At the DFT (r2SCAN) level, Sc2NS (space group P63/mmc) shows a net spin moment of 0.00 μB/atom.
At the MS2 level, Hg9Ru9Sc17 (space group P4mm) shows a net spin moment of 0.00 μB/atom.
At the r²SCAN+rVV10 level, InLa3O6 (space group Cmc2_1) shows a net spin moment of 0.00 μB/atom.
According to DFT (r2SCAN), RuNiTh2 (space group P2_1/m) has a net spin moment of 0.00 μB/atom.
At the DFT (r2SCAN) level, MnVSb2 (space group P-3m1) shows a net spin moment of 1.14 μB/atom.
At the DFT (r2SCAN) level, WTe8Se7O32 (space group P1) shows a net spin moment of 0.00 μB/atom.
According to hybrid DFT (HSE06), AgCu2PSe4 (space group I-42m) has a net spin moment of 0.00 μB/atom.
At the DFT (r2SCAN) level, Ho2In (space group P63/mmc) (remark: 4f moments left out; the magnetic order is undecided) shows a net spin moment of 0.25 μB/atom.
According to DFT (r2SCAN), Pd9Ti2Y (space group P4/mmm) has a net spin moment of 0.00 μB/atom.
According to HSE06+D3, BaCdOTe (space group P4/nmm) has a net spin moment of 0.00 μB/atom.
According to DFT (r2SCAN), Sn3AuBa (space group I4mm) has a net spin moment of 0.00 μB/atom.
At the DFT (r2SCAN) level, ScNi6Ge4 (space group P-6m2) shows a net spin moment of 0.00 μB/atom.
According to r²SCAN+rVV10, YbO (space group Fm-3m) has a net spin moment of 0.00 μB/atom.
According to HSE06+D3, GaCdCuS3 (space group Cm) has a net spin moment of 0.00 μB/atom.
At the DFT (r2SCAN) level, CsSbTeO6 (space group Imma) shows a net spin moment of 0.00 μB/atom.
At the DFT (r2SCAN) level, Sr5Si2N6 (space group C2/c) shows a net spin moment of 0.00 μB/atom.
At the revTPSS level, Zn5Fe2 (space group P4/mbm) (remark: the magnetic order is undecided) shows a net spin moment of 0.45 μB/atom.
According to hybrid DFT (HSE06), RhZnNa2O4 (space group P2/m) (remark: the magnetic order is undecided) has a net spin moment of 0.12 μB/atom.
According to DFT (r2SCAN), inverse Heusler CoMn2Si has a net spin moment of 0.75 μB/atom.
According to DFT (r2SCAN), chalcopyrite magnesium silicon nitride (space group I-42d) has a net spin moment of 0.00 μB/atom.
According to DFT (r2SCAN), scheelite-type lead molybdate has a net spin moment of 0.00 μB/atom.
At the r²SCAN+rVV10 level, Y8As4S3 (space group C2/m) shows a net spin moment of 0.00 μB/atom.
According to DFT (r2SCAN), Bi2PbNa (space group Cmm2) has a net spin moment of 0.00 μB/atom.
According to DFT (r2SCAN), CdZnTe2 (space group P-4m2) has a net spin moment of 0.00 μB/atom.